Ge4Se3Te (space group Pm), neutral Se-on-Te antisite, 32-atom cell, from the pure elements
functional: HSE06 hybrid DFT
remark: doubtful: it includes the strain energy of another functional's geometry
E_f: -0.45 eV

H4CuBO4Cl (space group P4/n), neutral vacant copper site (Va_Cu), 44 atoms per supercell, pure elements as reference
functional: GGA-PBEsol
remark: doubtful: the cell isn't fully relaxed
E_f: 2.91 eV

hafnium titanium sulfide (Hf2TiS6), neutral vacant titanium site (Va_Ti) in a sheet, 36 atoms per supercell, pure elements as reference
functional: r2SCAN+D3(BJ)
remark: doubtful: it includes the strain energy of another functional's geometry
E_f: 8.91 eV

AgC4NH3I (space group P-1), neutral vacant iodine site (Va_I), 60 atoms per supercell, pure elements as reference
functional: rVV10
E_f: 3.03 eV

zirconium titanium tantalum nitride (ZrTiTa2N4) (space group Pmm2), neutral tantalum antisite on the titanium site (Ta_Ti), 32 atoms per supercell, pure elements as reference
functional: r2SCAN meta-GGA
E_f: 1.22 eV

Al4B3P3As4 (space group R3m), neutral P vacancy (site 1 of 3), 56-atom cell, from the pure elements
functional: HSE06 hybrid DFT
remark: doubtful: it includes the strain energy of another functional's geometry
E_f: 3.95 eV

Hf3PdNiAuAl3 (space group P3), neutral palladium antisite on the hafnium site (Pd_Hf), 27 atoms per supercell, pure elements as reference
functional: HSE06 hybrid DFT
remark: doubtful: it includes the strain energy of another functional's geometry
E_f: 0.84 eV

YCu4P2 (space group P42/mnm), neutral Cu-on-Y antisite, 28-atom cell, from the pure elements
functional: r2SCAN meta-GGA
E_f: 4.16 eV